Calculated properties

With r²SCAN+rVV10 with HSE06 band edges, we obtain for a wurtzite-stannite Cu2ZnSiS4(010)/α-ZnAl2S4(111) heterostructure an Ev(film) - Ev(substrate) of 0.522 eV and an Ec(film) - Ec(substrate) of -0.191 eV.
Calculations on a cubic ScPdSb(100)/tetragonal NdOBr(001) heterostructure with r²SCAN+rVV10 with HSE06 band edges (remark: 4f levels left out) yield an Ev(film) - Ev(substrate) of 4.35 eV and an Ec(film) - Ec(substrate) of -0.743 eV.
Calculations on a 3R-CuCrO2(1-102)/cubic BN(110) heterostructure with r²SCAN+rVV10 with HSE06 band edges yield an Ev(film) - Ev(substrate) of 1.93 eV and an Ec(film) - Ec(substrate) of -0.605 eV.
With r²SCAN+rVV10 with HSE06 band edges, we obtain for a cubic RbHgF3(110)/cubic Si(110) heterostructure an Ev(film) - Ev(substrate) of -1.84 eV and an Ec(film) - Ec(substrate) of -0.728 eV.
Calculations on a tetragonal InGaAs2(100) [zincblende (110)]/trigonal BaMg2Sb2(0001) heterostructure with r²SCAN+rVV10 with HSE06 band edges yield an Ev(film) - Ev(substrate) of 0.0186 eV and an Ec(film) - Ec(substrate) of -0.588 eV.
Calculations on a rhombohedral BaTiO3(11-20)/orthorhombic LaFeO3(100) heterostructure with r²SCAN+rVV10 with HSE06 band edges yield an Ev(film) - Ev(substrate) of -1.10 eV and an Ec(film) - Ec(substrate) of -1.09 eV.
With r²SCAN+rVV10 with HSE06 band edges, we obtain for an orthorhombic RuAs2(010)/tetragonal CuInSe2(103) heterostructure an Ev(film) - Ev(substrate) of -0.366 eV and an Ec(film) - Ec(substrate) of -0.109 eV.
Calculations on Pm-3m LaAlO3(100) on Pnma Cs2S(100) with r²SCAN+rVV10 with HSE06 band edges yield an Ev(film) - Ev(substrate) of -1.01 eV and an Ec(film) - Ec(substrate) of 0.640 eV.
With r²SCAN+rVV10 with HSE06 band edges, we obtain for a rhombohedral LiRhO2(0001)/cubic BeSe(110) heterostructure an Ev(film) - Ev(substrate) of 2.05 eV and an Ec(film) - Ec(substrate) of 2.09 eV.
Calculations on P-4m2 InGaAs2(100) [zincblende (110)] on Pn-3m Cu2O(110) with r²SCAN+rVV10 with HSE06 band edges yield an Ev(film) - Ev(substrate) of 0.449 eV and an Ec(film) - Ec(substrate) of -0.944 eV.
Calculations on a hexagonal ZnO(11-20)/kesterite-type Cu2ZnSnS4(100) heterostructure with r²SCAN+rVV10 with HSE06 band edges yield an Ev(film) - Ev(substrate) of -1.11 eV and an Ec(film) - Ec(substrate) of 0.0790 eV.
Calculations on P-4m2 AlGaAs2(001) [zincblende (100)] on Pnnm RuP2(101) with r²SCAN+rVV10 with HSE06 band edges yield an Ev(film) - Ev(substrate) of -0.381 eV and an Ec(film) - Ec(substrate) of 0.323 eV.
With r²SCAN+rVV10 with HSE06 band edges, we obtain for a cubic InAs(110)/orthorhombic SrN6(011) heterostructure an Ev(film) - Ev(substrate) of 2.37 eV and an Ec(film) - Ec(substrate) of -2.25 eV.
With r²SCAN+rVV10 with HSE06 band edges, we obtain for Ia-3 In2O3(100) on I4/mmm CaO2(001) an Ev(film) - Ev(substrate) of -0.712 eV and an Ec(film) - Ec(substrate) of -3.22 eV.
Calculations on a tetragonal Sr3Ti2O7(001)/hexagonal WSe2(0001) heterostructure with r²SCAN+rVV10 with HSE06 band edges yield an Ev(film) - Ev(substrate) of -0.130 eV and an Ec(film) - Ec(substrate) of 1.91 eV.
Calculations on an orthorhombic In4Se3(010)/rhombohedral Cs2O(10-14) heterostructure with r²SCAN+rVV10 with HSE06 band edges yield an Ev(film) - Ev(substrate) of 0.0860 eV and an Ec(film) - Ec(substrate) of -1.56 eV.
With r²SCAN+rVV10 with HSE06 band edges, we obtain for a rhombohedral B6P(01-12)/orthorhombic BiVO4(001) heterostructure an Ev(film) - Ev(substrate) of 1.74 eV and an Ec(film) - Ec(substrate) of 1.40 eV.
With r²SCAN+rVV10 with HSE06 band edges, we obtain for Fm-3m CaTe(100) on I-43m Ca4Al6O13(100) an Ev(film) - Ev(substrate) of 4.05 eV and an Ec(film) - Ec(substrate) of 0.478 eV.
With r²SCAN+rVV10 with HSE06 band edges, we obtain for a tetragonal CuAlS2(110)/cubic C(110) heterostructure, fit 2 an Ev(film) - Ev(substrate) of 0.0420 eV and an Ec(film) - Ec(substrate) of -2.13 eV.
Calculations on Fm-3m LaN(100) on Amm2 BaTiO3(100) with r²SCAN+rVV10 with HSE06 band edges yield an Ev(film) - Ev(substrate) of 1.60 eV and an Ec(film) - Ec(substrate) of -1.28 eV.
With r²SCAN+rVV10 with HSE06 band edges, we obtain for a tetragonal BaSrTi2O6(110) [perovskite (100)]/cubic Si(110) heterostructure, fit 3 an Ev(film) - Ev(substrate) of -2.85 eV and an Ec(film) - Ec(substrate) of -0.656 eV.
With r²SCAN+rVV10 with HSE06 band edges, we obtain for a hexagonal BeO(10-10)/trigonal SrZn2As2(10-11) heterostructure an Ev(film) - Ev(substrate) of -4.84 eV and an Ec(film) - Ec(substrate) of 3.66 eV.
Calculations on a monoclinic SrBi2O4(100)/cubic ZrO2(110) heterostructure with r²SCAN+rVV10 with HSE06 band edges yield an Ev(film) - Ev(substrate) of 0.193 eV and an Ec(film) - Ec(substrate) of -1.27 eV.
With r²SCAN+rVV10 with HSE06 band edges, we obtain for a monoclinic InGa3N4(010) [wurtzite (11-20)]/cubic GaP(100) heterostructure an Ev(film) - Ev(substrate) of -0.704 eV and an Ec(film) - Ec(substrate) of -0.729 eV.
Calculations on P4/nmm ThOS(001) on I-42d CuInSe2(110) with r²SCAN+rVV10 with HSE06 band edges yield an Ev(film) - Ev(substrate) of -1.33 eV and an Ec(film) - Ec(substrate) of -0.226 eV.
Calculations on Pm-3m BaSnO3(100) on F-43m GaAs(100), fit 2 with r²SCAN+rVV10 with HSE06 band edges yield an Ev(film) - Ev(substrate) of -1.84 eV and an Ec(film) - Ec(substrate) of -0.565 eV.
With r²SCAN+rVV10 with HSE06 band edges, we obtain for Fm-3m Li2Se(110) on C2/m Ga2O3(100) an Ev(film) - Ev(substrate) of 2.49 eV and an Ec(film) - Ec(substrate) of 2.00 eV.
Calculations on a tetragonal AcOCl(001)/cubic BaO(100) heterostructure with r²SCAN+rVV10 with HSE06 band edges yield an Ev(film) - Ev(substrate) of -3.36 eV and an Ec(film) - Ec(substrate) of -0.892 eV.
With r²SCAN+rVV10 with HSE06 band edges, we obtain for Fm-3m Cs2PbCl6(111) on P-3m1 SnS2(0001) an Ev(film) - Ev(substrate) of -0.564 eV and an Ec(film) - Ec(substrate) of -0.424 eV.
Calculations on Cc Cu2SiS3(010) on Cmcm Gd3NbO7(100) with r²SCAN+rVV10 with HSE06 band edges (remark: 4f levels left out) yield an Ev(film) - Ev(substrate) of 2.70 eV and an Ec(film) - Ec(substrate) of 0.950 eV.
Calculations on a cubic GeTe(111)/monoclinic CaTiSiO5(100) heterostructure with r²SCAN+rVV10 with HSE06 band edges yield an Ev(film) - Ev(substrate) of 4.17 eV and an Ec(film) - Ec(substrate) of -0.282 eV.
With r²SCAN+rVV10 with HSE06 band edges, we obtain for a monoclinic As2S3(010)/rhombohedral perovskite CsGeI3(11-20) heterostructure an Ev(film) - Ev(substrate) of -1.06 eV and an Ec(film) - Ec(substrate) of 0.573 eV.